Simulation summary

ZnAlInSe4 in I-4 by DFT (LDA) → volume 24.2 Å³ per atom
NiO in Fm-3m by DFT-PBE (remark: not the ground state; doubtful) → density of states within about 0.2 eV of the Fermi level 0.562 states/eV per atom, mean Fermi velocity 2.885 10⁵ m/s